First-principles data

## excess Co atom dissolved in P-doped SiO2 glass with P:Si of 1:8, charge +3, mean over cells' lowest sites
r2SCAN meta-GGA results
remark: this method missed its lab check; the glass is a bond-switching model; charge or spin leaves the guest in some cells; an electronic state is unsure
distance from Co to its nearest atom: 1.78 Å

## an extra Co atom in silicon-rich hydrogenated amorphous silicon nitride (SiN:H) with 13% H, charge +1, mean over cells' lowest sites
r2SCAN meta-GGA results
remark: this method missed its lab check; the glass is a bond-switching model
distance from Co to its nearest atom: 1.67 Å

## AlN (P63mc), Co on Al's site at the threading screw (c-type) dislocation, Burgers vector [0001], line along [0001], lowest core structure found, one defect per 10.0 Å of line
r2SCAN meta-GGA results
distance from Co to its nearest atom (in the bulk, charge -1): 2.01 Å
Löwdin charge of Co (in the bulk, charge -1): 1.23 e
Hirshfeld moment of Co (in the bulk, charge -1): 2.48 μB

## Co atom inserted into amorphous HfAl$_{2}$O$_{5}$, charge +2, mean over cells' lowest sites
r2SCAN meta-GGA results
remark: this method missed its lab check; a learned potential made the glass
distance from Co to its nearest atom: 1.92 Å